Relaxed structures from a DFT study of Ga on Si's site at the perfect screw dislocation in Si (Fd-3m)

They can include metastable forms and reference structures, such as a clean host or a free molecule. Learned potentials proposed many of the starting structures, and made any amorphous part.

The defect in the dipole's cell (GaSi575, charge -1), relaxed in r2SCAN:
576
Lattice="20.3435 -18.8596 1.9249 19.8426 18.8596 -1.9245 0 0 15.3992" pbc="T T T"
Si 28.891 9.812 -0.956
Si 13.285 8.963 -0.687
Si 26.656 9.071 -0.733
Si 13.281 6.608 -0.624
Si 15.504 9.774 -0.55
Si 24.411 13.01 -0.573
Si 17.764 5.876 -0.461
Si 24.44 5.925 -0.531
Si 19.982 6.683 -0.45
Si 19.973 9.04 -0.492
Si 22.195 9.845 -0.534
Si 15.502 12.133 -0.518
Si 22.187 12.204 -0.482
Si 17.72 12.935 -0.441
Si 17.792 3.522 -0.322
Si 17.698 15.29 -0.311
Si 19.91 16.105 -0.288
Si 13.57 -0.454 0.047
Si 15.734 0.362 -0.031
Si 39.067 0.386 0.017
Si 19.855 18.457 -0.039
Si 5.597 0.442 0.081
Si 28.798 0.523 0.33
Si 24.65 -3.501 0.392
Si 13.504 -2.813 0.358
Si 5.487 2.786 0.358
Si 34.524 3.469 0.393
Si 26.871 -2.693 0.531
Si 32.307 2.642 0.517
Si 11.319 -3.704 0.642
Si 7.719 3.51 0.607
Si 11.307 -6.023 0.718
Si 7.712 5.885 0.703
Si 29.148 -6.666 0.836
Si 30.016 6.666 0.846
Si 30.021 9.025 0.921
Si 9.055 -6.689 1.043
Si 9.927 6.653 1.049
Si 9.927 9.017 0.97
Si 31.365 -5.905 1.19
Si 27.754 3.682 1.245
Si 27.763 6.002 1.172
Si 12.164 9.758 1.194
Si 25.546 9.85 1.239
Si 31.352 -3.532 1.278
Si 12.204 2.677 1.349
Si 14.411 5.841 1.346
Si 25.544 12.214 1.301
Si 6.763 -2.665 1.379
Si 16.632 6.645 1.439
Si 23.324 6.707 1.404
Si 16.625 9.002 1.391
Si 23.318 9.065 1.373
Si 18.846 9.807 1.433
Si 14.38 12.913 1.397
Si 4.544 -3.487 1.501
Si 33.582 -2.802 1.536
Si 25.568 2.793 1.529
Si 14.426 3.484 1.491
Si 21.104 5.904 1.482
Si 18.837 12.163 1.478
Si 21.055 12.969 1.467
Si 10.285 -0.551 1.601
Si 18.916 2.735 1.637
Si 21.127 3.547 1.613
Si 21.027 15.323 1.607
Si 33.479 -0.455 1.82
Si 25.502 0.433 1.837
Si 23.336 -0.38 1.915
Si 2.201 0.417 1.91
Si 12.404 0.352 1.881
Si 18.987 0.385 1.9
Si 35.703 0.357 1.919
Si 16.781 -0.432 1.952
Si 6.677 -0.339 2.027
Si 19.159 -16.121 2.183
Si 21.369 -15.305 2.203
Si 21.28 -3.539 2.206
Si 16.831 -2.785 2.183
Si 21.349 -12.949 2.333
Si 19.09 -6.7 2.337
Si 21.308 -5.893 2.346
Si 14.619 -3.59 2.288
Si 23.491 -2.723 2.251
Si 35.655 2.702 2.268
Si 4.362 3.576 2.285
Si 16.882 -12.221 2.374
Si 23.567 -12.146 2.408
Si 16.876 -9.863 2.423
Si 23.568 -9.788 2.439
Si 19.098 -9.057 2.38
Si 14.631 -5.945 2.419
Si 14.659 -13.028 2.465
Si 25.794 -6.624 2.512
Si 10.154 -2.775 2.51
Si 12.413 -9.092 2.623
Si 25.788 -8.98 2.576
Si 12.416 -6.744 2.63
Si 28.041 -3.489 2.58
Si 31.153 3.479 2.56
Si 28.031 -5.859 2.7
Si 8.814 2.867 2.654
Si 31.15 5.844 2.698
Si 28.793 0.567 2.833
Si 8.711 0.561 2.93
Si 28.892 9.827 2.9
Si 7.934 -5.868 3.035
Si 11.06 5.848 3.042
Si 32.509 -6.752 3.112
Si 28.902 2.873 3.094
Si 26.66 9.076 3.144
Si 7.946 -3.499 3.154
Si 30.251 -2.768 3.224
Si 11.062 3.482 3.182
Si 13.286 6.63 3.23
Si 26.66 6.72 3.155
Si 13.28 8.991 3.166
Si 24.438 5.932 3.327
Si 15.505 9.781 3.301
Si 22.191 9.839 3.313
Si 15.496 12.138 3.334
Si 24.408 13.001 3.265
Si 17.757 5.869 3.387
Si 19.977 6.677 3.396
Si 19.97 9.034 3.356
Si 22.186 12.196 3.365
Si 17.716 12.941 3.41
Si 34.71 -3.59 3.452
Si 3.394 -2.717 3.484
Si 15.564 2.696 3.473
Si 17.78 3.512 3.524
Si 24.454 3.577 3.452
Si 17.692 15.297 3.545
Si 36.923 -2.785 3.557
Si 22.244 2.768 3.56
Si 19.904 16.108 3.567
Si 26.76 -0.337 3.72
Si 3.245 -0.377 3.823
Si 36.876 -0.431 3.792
Si 15.604 0.354 3.826
Si 22.285 0.417 3.825
Si 39.083 0.384 3.84
Si 19.837 18.458 3.832
Si 13.379 -0.461 3.929
Si 20.097 -0.403 3.854
Si 5.41 0.437 3.899
Si 32.497 0.353 3.867
Si 22.496 -16.093 4.102
Si 18.03 -15.346 4.142
Si 17.951 -3.571 4.123
Si 20.161 -2.755 4.101
Si 24.637 -3.485 4.24
Si 13.49 -2.805 4.207
Si 30.375 -0.548 4.15
Si 5.474 2.795 4.21
Si 18.007 -12.989 4.278
Si 24.689 -12.93 4.335
Si 20.227 -12.18 4.268
Si 20.222 -9.823 4.308
Si 22.444 -9.016 4.349
Si 15.755 -6.728 4.331
Si 22.44 -6.657 4.297
Si 17.973 -5.925 4.255
Si 34.517 3.483 4.255
Si 13.538 -12.245 4.436
Si 15.757 -9.085 4.364
Si 24.662 -5.848 4.392
Si 26.858 -2.665 4.36
Si 32.294 2.678 4.397
Si 26.912 -12.148 4.506
Si 13.538 -9.892 4.501
Si 26.913 -9.793 4.518
Si 11.258 -3.528 4.457
Si 7.659 3.685 4.494
Si 11.265 -5.902 4.554
Si 7.671 6.004 4.568
Si 29.149 -6.683 4.692
Si 30.018 6.651 4.69
Si 29.142 -9.042 4.765
Si 9.931 9.024 4.821
Si 30.018 9.014 4.765
Si 9.05 -6.669 4.902
Si 9.924 6.667 4.894
Si 31.401 -6.02 5.02
Si 27.798 5.893 5.035
Si 31.407 -3.698 5.095
Si 27.806 3.522 5.132
Si 12.162 9.771 5.066
Si 25.529 9.878 5.087
Si 6.772 -2.696 5.199
Si 12.214 2.648 5.227
Si 14.41 5.83 5.195
Si 16.626 9 5.24
Si 23.311 9.068 5.224
Si 25.529 12.23 5.154
Si 4.55 -3.502 5.339
Si 14.434 3.468 5.346
Si 21.096 5.908 5.331
Si 16.632 6.641 5.29
Si 23.314 6.711 5.256
Si 18.849 9.806 5.282
Si 18.841 12.164 5.324
Si 14.38 12.916 5.256
Si 21.062 12.972 5.314
Si 33.595 -2.812 5.384
Si 25.576 2.787 5.38
Si 8.692 0.532 5.452
Si 18.906 2.736 5.482
Si 21.116 3.553 5.46
Si 21.038 15.329 5.453
Si 33.656 -0.453 5.704
Si 6.574 -0.372 5.733
Si 18.963 0.384 5.726
Si 25.674 0.44 5.658
Si 16.775 -0.436 5.755
Si 23.452 -0.372 5.755
Si 2.2 0.415 5.807
Si 35.825 0.358 5.775
Si 12.301 0.323 5.876
Si 19.165 -16.126 6.028
Si 21.377 -15.315 6.049
Si 16.824 -2.786 6.024
Si 14.614 -3.596 6.133
Si 21.287 -3.53 6.059
Si 23.502 -2.716 6.11
Si 35.672 2.699 6.112
Si 4.358 3.574 6.14
Si 21.354 -12.958 6.181
Si 16.881 -12.215 6.227
Si 19.098 -9.052 6.233
Si 19.093 -6.695 6.19
Si 21.312 -5.887 6.198
Si 14.659 -13.018 6.326
Si 23.573 -12.154 6.257
Si 16.877 -9.857 6.276
Si 23.567 -9.798 6.288
Si 14.631 -5.951 6.26
Si 12.407 -9.091 6.445
Si 25.793 -9.015 6.42
Si 12.408 -6.734 6.431
Si 25.787 -6.652 6.356
Si 28.009 -3.5 6.405
Si 8.823 2.755 6.361
Si 31.119 3.478 6.441
Si 28.012 -5.867 6.545
Si 10.164 -2.883 6.504
Si 31.133 5.847 6.556
Si 30.351 -0.577 6.672
Si 28.89 9.815 6.745
Si 10.268 -0.578 6.78
Si 7.917 -5.862 6.894
Si 30.257 -2.888 6.941
Si 11.043 5.846 6.886
Si 32.505 -6.737 7.003
Si 7.916 -3.497 7.033
Si 11.03 3.478 7.004
Si 26.648 6.737 6.957
Si 13.284 8.966 7.012
Si 26.652 9.082 6.965
Si 28.904 2.764 7.073
Si 13.28 6.61 7.075
Si 15.503 9.774 7.149
Si 24.411 13.01 7.127
Si 17.763 5.876 7.24
Si 24.437 5.929 7.168
Si 19.972 9.041 7.209
Si 22.194 9.846 7.166
Si 15.5 12.132 7.184
Si 22.187 12.204 7.218
Si 34.703 -3.589 7.313
Si 3.413 -2.72 7.326
Si 15.581 2.705 7.333
Si 24.449 3.573 7.299
Si 19.982 6.684 7.251
Si 17.72 12.935 7.259
Si 36.916 -2.784 7.416
Si 22.236 2.768 7.4
Si 17.791 3.522 7.379
Si 17.697 15.29 7.392
Si 19.909 16.105 7.412
Si 32.391 0.316 7.581
Si 22.277 0.414 7.629
Si 13.57 -0.453 7.748
Si 3.373 -0.376 7.681
Si 20.074 -0.403 7.679
Si 26.651 -0.376 7.695
Si 36.879 -0.433 7.685
Si 15.734 0.363 7.67
Si 39.066 0.385 7.709
Si 19.85 18.457 7.659
Si 5.597 0.441 7.781
Si 20.153 -2.754 7.947
Si 22.49 -16.091 7.963
Si 18.039 -15.342 7.986
Si 17.942 -3.566 7.971
Si 28.761 0.545 7.981
Si 18.012 -12.987 8.125
Si 20.23 -12.181 8.113
Si 22.437 -6.664 8.146
Si 17.965 -5.922 8.105
Si 24.642 -3.505 8.09
Si 13.504 -2.812 8.058
Si 5.487 2.786 8.058
Si 34.52 3.466 8.094
Si 24.69 -12.93 8.194
Si 20.223 -9.825 8.155
Si 15.751 -9.084 8.215
Si 22.443 -9.021 8.197
Si 15.746 -6.727 8.182
Si 24.659 -5.864 8.239
Si 26.861 -2.701 8.237
Si 32.3 2.644 8.22
Si 13.523 -12.233 8.29
Si 13.523 -9.868 8.349
Si 11.319 -3.702 8.342
Si 7.719 3.51 8.307
Si 26.905 -12.13 8.404
Si 26.909 -9.78 8.396
Si 11.307 -6.021 8.418
Si 7.712 5.884 8.403
Si 29.145 -6.673 8.537
Si 30.015 6.669 8.548
Si 29.145 -9.036 8.616
Si 30.022 9.028 8.62
Si 9.055 -6.686 8.743
Si 9.926 6.654 8.749
Si 9.926 9.018 8.671
Si 31.365 -5.912 8.876
Si 27.746 3.702 8.942
Si 27.758 6.016 8.864
Si 12.162 9.764 8.893
Si 25.546 9.851 8.942
Si 31.347 -3.548 8.985
Si 12.204 2.678 9.049
Si 14.41 5.845 9.047
Si 25.544 12.215 9.003
Si 6.763 -2.664 9.079
Si 16.632 6.646 9.14
Si 23.324 6.708 9.106
Si 16.625 9.003 9.091
Si 23.318 9.065 9.074
Si 18.846 9.808 9.134
Si 14.377 12.917 9.096
Si 4.543 -3.486 9.202
Si 33.574 -2.798 9.238
Si 25.567 2.792 9.225
Si 14.425 3.486 9.192
Si 21.105 5.904 9.182
Si 18.836 12.163 9.178
Si 21.054 12.969 9.167
Si 10.285 -0.55 9.302
Si 18.916 2.736 9.337
Si 21.128 3.547 9.315
Si 21.026 15.323 9.308
Si 33.481 -0.45 9.531
Si 25.49 0.431 9.532
Si 23.327 -0.381 9.607
Si 2.197 0.416 9.608
Si 12.405 0.354 9.582
Si 18.988 0.385 9.602
Si 35.703 0.357 9.608
Si 16.782 -0.432 9.653
Si 6.676 -0.339 9.728
Si 19.158 -16.123 9.882
Si 21.368 -15.307 9.902
Si 21.281 -3.539 9.905
Si 16.832 -2.785 9.884
Si 21.347 -12.953 10.032
Si 19.09 -6.701 10.036
Si 21.308 -5.894 10.047
Si 14.62 -3.59 9.988
Si 23.491 -2.723 9.952
Si 35.654 2.702 9.969
Si 4.361 3.575 9.985
Si 16.88 -12.223 10.074
Si 23.564 -12.151 10.107
Si 16.875 -9.864 10.123
Si 23.563 -9.795 10.139
Si 19.096 -9.058 10.08
Si 14.632 -5.945 10.119
Si 14.656 -13.03 10.166
Si 25.785 -6.639 10.21
Si 10.154 -2.774 10.21
Si 12.414 -9.091 10.322
Si 25.781 -8.99 10.276
Si 12.417 -6.743 10.329
Si 28.038 -3.518 10.272
Si 31.149 3.475 10.264
Si 28.015 -5.874 10.397
Si 8.814 2.868 10.354
Si 31.153 5.84 10.395
Si 28.79 0.575 10.466
Si 8.711 0.562 10.631
Si 28.893 9.826 10.601
Si 7.934 -5.867 10.736
Si 11.059 5.85 10.743
Si 32.504 -6.745 10.813
Si 28.894 2.866 10.771
Si 26.662 9.072 10.846
Si 7.946 -3.498 10.854
Si 30.231 -2.786 10.894
Si 11.062 3.484 10.882
Si 13.284 6.635 10.931
Si 26.664 6.715 10.858
Si 13.277 8.997 10.868
Si 24.441 5.93 11.027
Si 15.503 9.783 11
Si 22.192 9.839 11.014
Si 15.494 12.14 11.033
Si 24.407 13 10.966
Si 17.757 5.869 11.087
Si 19.977 6.677 11.097
Si 19.97 9.034 11.056
Si 22.186 12.196 11.065
Si 17.714 12.943 11.11
Si 34.704 -3.587 11.154
Si 3.393 -2.718 11.184
Si 15.565 2.697 11.173
Si 17.781 3.512 11.224
Si 24.459 3.575 11.152
Si 17.689 15.3 11.244
Si 36.919 -2.783 11.256
Si 22.248 2.767 11.26
Si 19.902 16.109 11.267
Si 26.77 -0.328 11.39
Si 3.242 -0.377 11.523
Si 36.871 -0.429 11.49
Si 15.606 0.355 11.527
Si 22.294 0.416 11.527
Si 39.079 0.384 11.538
Si 19.831 18.459 11.533
Si 13.381 -0.46 11.629
Si 20.104 -0.402 11.556
Si 5.407 0.437 11.6
Si 32.522 0.372 11.568
Si 22.495 -16.093 11.801
Si 18.028 -15.346 11.84
Si 17.954 -3.569 11.823
Si 20.165 -2.754 11.801
Ga 30.369 -0.537 11.844
Si 24.65 -3.48 11.937
Si 13.49 -2.805 11.907
Si 5.473 2.796 11.91
Si 18.008 -12.989 11.977
Si 24.688 -12.931 12.035
Si 20.227 -12.18 11.967
Si 20.223 -9.822 12.007
Si 22.445 -9.016 12.049
Si 15.757 -6.727 12.031
Si 22.443 -6.656 11.996
Si 17.975 -5.924 11.955
Si 26.871 -2.656 12.048
Si 34.523 3.499 11.955
Si 13.539 -12.244 12.137
Si 15.758 -9.084 12.064
Si 24.665 -5.845 12.09
Si 32.314 2.682 12.09
Si 26.911 -12.149 12.206
Si 13.54 -9.891 12.2
Si 26.912 -9.794 12.218
Si 11.259 -3.528 12.157
Si 7.658 3.686 12.194
Si 11.266 -5.903 12.254
Si 7.671 6.005 12.269
Si 29.149 -6.681 12.389
Si 30.022 6.646 12.388
Si 29.141 -9.039 12.465
Si 9.931 9.027 12.522
Si 30.02 9.01 12.464
Si 9.051 -6.67 12.602
Si 9.923 6.669 12.595
Si 31.4 -6.012 12.726
Si 27.807 5.875 12.734
Si 31.39 -3.692 12.779
Si 27.819 3.499 12.831
Si 12.161 9.776 12.772
Si 25.531 9.872 12.789
Si 6.772 -2.696 12.899
Si 12.214 2.648 12.926
Si 14.409 5.831 12.893
Si 16.626 9.001 12.939
Si 23.313 9.066 12.925
Si 25.53 12.226 12.855
Si 4.55 -3.503 13.039
Si 14.434 3.469 13.045
Si 21.098 5.906 13.031
Si 16.632 6.641 12.989
Si 23.316 6.709 12.956
Si 18.848 9.806 12.981
Si 18.841 12.164 13.023
Si 14.38 12.919 12.955
Si 21.061 12.973 13.014
Si 33.579 -2.802 13.077
Si 25.585 2.784 13.079
Si 8.691 0.532 13.152
Si 18.909 2.736 13.182
Si 21.12 3.551 13.16
Si 21.038 15.33 13.152
Si 25.701 0.439 13.349
Si 6.572 -0.372 13.432
Si 33.665 -0.442 13.398
Si 18.969 0.384 13.427
Si 16.78 -0.436 13.455
Si 23.473 -0.371 13.456
Si 2.196 0.415 13.507
Si 35.83 0.357 13.483
Si 12.301 0.323 13.575
Si 19.164 -16.125 13.727
Si 21.376 -15.314 13.748
Si 16.826 -2.786 13.723
Si 14.615 -3.596 13.833
Si 21.295 -3.527 13.759
Si 23.512 -2.714 13.807
Si 35.674 2.7 13.809
Si 4.358 3.575 13.84
Si 21.355 -12.957 13.88
Si 16.888 -12.206 13.926
Si 19.103 -9.047 13.932
Si 19.097 -6.691 13.89
Si 21.316 -5.884 13.898
Si 14.67 -13.008 14.027
Si 23.573 -12.153 13.957
Si 16.882 -9.851 13.975
Si 23.569 -9.796 13.988
Si 14.631 -5.95 13.959
Si 12.407 -9.093 14.144
Si 25.795 -9.011 14.119
Si 12.408 -6.735 14.131
Si 25.793 -6.647 14.054
Si 28.022 -3.489 14.099
Si 8.822 2.754 14.06
Si 31.129 3.47 14.133
Si 28.017 -5.857 14.242
Si 10.164 -2.884 14.203
Si 31.137 5.84 14.255
Si 30.355 -0.556 14.384
Si 10.267 -0.579 14.479
Si 7.918 -5.864 14.594
Si 30.266 -2.864 14.64
Si 11.043 5.846 14.585
Si 32.503 -6.731 14.708
Si 7.916 -3.498 14.733
Si 11.03 3.478 14.704
Si 26.655 6.722 14.657
Si 28.919 2.741 14.784
Si 34.699 -3.585 15
Si 3.413 -2.719 15.026
Si 15.582 2.704 15.031
Si 24.454 3.569 14.996
Si 36.913 -2.782 15.116
Si 22.24 2.766 15.101
Si 32.39 0.314 15.283
Si 22.291 0.413 15.329
Si 3.372 -0.375 15.38
Si 20.083 -0.402 15.381
Si 26.677 -0.367 15.406
Si 36.881 -0.432 15.391
Si 20.157 -2.753 15.646
Si 22.489 -16.09 15.662
Si 18.04 -15.339 15.686
Si 17.945 -3.564 15.67
Si 18.015 -12.984 15.824
Si 20.233 -12.178 15.813
Si 22.441 -6.661 15.846
Si 17.967 -5.921 15.804
Si 24.691 -12.928 15.894
Si 20.226 -9.822 15.855
Si 15.752 -9.083 15.915
Si 22.446 -9.017 15.897
Si 15.747 -6.725 15.882
Si 24.664 -5.86 15.938
Si 13.525 -12.232 15.989
Si 13.524 -9.868 16.049
Si 26.906 -12.127 16.104
Si 26.911 -9.776 16.095
Si 29.146 -9.031 16.316
